Simulation summary

FeRbO6I (No. 149), P = 10 GPa | BLYP | theoretical electronic band gap 0.22 eV
GaAlIr2Fe2Ti2 (No. 115) | HSE06 hybrid DFT | theoretical electronic band gap 1.53 eV
ZrTeSe4 (No. 12), (100) in-plane biaxial strain of -1.5% | GW (G0W0@r²SCAN) | theoretical electronic band gap 1.04 eV
beta-MnNi, (001) in-plane biaxial strain of +0.5% | DFT-LDA | theoretical electronic band gap 0.00 eV; vs measured: unstrained MnNi (L1_0, P4/mmm): band gap 0 eV (a metal, no gap)
Al2Mo2Ti (No. 127), -3.6% biaxial strain in (110), no Poisson relaxation | HSE06 hybrid DFT | theoretical electronic band gap 0.00 eV
Cr4SbP7 (P1), at 10 GPa | r2SCAN meta-GGA | theoretical electronic band gap 0.00 eV
LaAlOSe2 (P4/nmm) | HSE06 hybrid DFT | theoretical electronic band gap 2.21 eV
Pb3O4 (No. 55) | HSE06 hybrid DFT | theoretical electronic band gap 2.04 eV; vs measured: Pb3O4 (P42/mbc): band gap 2.1 eV (n-type)
SnLa4SiGe4 (No. 83) | SCAN | theoretical electronic band gap 0.00 eV
ScLuLi4K2Sb4 (No. 12) | r²SCAN0 | theoretical electronic band gap 1.83 eV
Pb3Te4 (R-3m) | HSE06 hybrid DFT | theoretical electronic band gap 0.00 eV
RuO4 (No. 15), +1.5% axial strain along [100] at fixed cross-section | rev-vdW-DF2 | theoretical electronic band gap 2.36 eV